CO2 in P42/mnm, started as P41212 by M08-SO -> theoretical band gap 10.81 eV
Al4As5B2P in P3m1, no. 156 by PBEsol (remark: without LO-TO splitting) -> highest zone-center phonon 673 cm⁻¹
AmF2O2Rb in R-3m, no. 166, biaxial ε_∥ = +2.25%, (11-20) plane by HSE12s -> largest spin moment on one atom 3.598 μB
AuB4Mg in P6/mmm, no. 191 by r2SCAN (remark: doubtful) -> lattice constant c 7.269 Å
AlFeH6K in P312, no. 149 by HSEsol -> theoretical band gap 3.38 eV
CoLa in P63/mmc, no. 194, biaxial ε_∥ = -1%, (0001) plane by MACE-MPA-0 (machine-learned potential) -> energy relative to the unstrained cell 1.573 meV/atom, mean in-plane stress, positive in tension -1.102 GPa
MoPd8 in I4/mmm, no. 139 by PBEsol -> elastic constant C44 110.8 GPa, Poisson's ratio (Hill average) 0.338, longitudinal speed of sound in a polycrystal 5.185 km/s, transverse speed of sound in a polycrystal 2.562 km/s, elastic Debye temperature 350.9 K
Al2CuSbSe2 in I-4m2, no. 119 by M06-2X -> theoretical smallest direct gap 3.387 eV
BaBiPO6 in P312 by PBEsol -> shear modulus (Hill average) 41.11 GPa, Young's modulus (Hill average) 108.5 GPa, elastic constant C11 207.0 GPa, elastic constant C12 110.0 GPa, elastic constant C13 52.12 GPa
Ru3V in Pm-3m, no. 221 by HISS -> bulk modulus 341 GPa
Ti2NbPt in Ama2 by HSE06 -> density of states within about 0.2 eV of the Fermi level 0.550 states/eV per atom
C28H14O6 in P21/c by HSE06+D3(BJ) -> theoretical band gap 1.04 eV